formula	system	method	remark	segregation energy from the film's middle (negative if favorable) [eV per Ta]
freestanding rutile-type TiO2 (P42/mnm) nanosheet with (110) faces and a thickness of 6 cation layers	2×1 cell, bare faces, 1 tantalum in place of titanium and 1 nitrogen in place of oxygen per 38 Å² cell, dopants in the first cation layer from the surface	PBEsol on r2SCAN+rVV10 geometries	the same calculation in r2SCAN+rVV10 missed its lab check	-0.344